rhombohedral SnSi₇ in R3, -3% biaxial strain in the (11-20) plane by PBEsol → unit-cell parameter c 5.528 Å, crystal density 3.562 g cm⁻³, average distance from each atom to its closest neighbor 2.357 Å, minimum first-shell distance around Si 2.306 Å, maximum distance from Si to its first-shell neighbors 2.573 Å, strain along the (11-20) plane normal 1.767 %
SnPtSe₄, 2D sheet, on the lattice of SnPtS4 by SCAN → electron affinity χ 4.60 eV
orthorhombic TiNbSi₄ in F222, +1% biaxial strain in the (100) plane by MACE-MPA-0 (machine-learned potential) → V/N 14.7 Å³ per atom
trigonal HgCd₂S₂Se in P3m1 by HSE06 → computed direct gap E_g,dir 0.853 eV
RbKTa2O6 in Amm2 by PBEsol (remark: doubtful) → harmonic mean of the directional hole effective masses 1.417 m0
rhombohedral In₄P₃As in R3m by PBEsol → V/N 26.1 Å³ per atom
NbSn3S8, sheet, +0.5% biaxial strain in its plane by PBE → D(E) averaged from about 0.2 eV below to about 0.2 eV above E_F 0.364 states/eV per atom, elastic strain energy 0.434 meV atom⁻¹, average in-plane stress σ_2D (+ tensile, − compressive) 0.410 N/m
wurtzite aluminium phosphide in P6₃mc, on the lattice of GaP by HSE06@PBE → computed band-gap energy 2.70 eV [experiment: unstrained AlP (F-43m): band gap = 2.43 eV]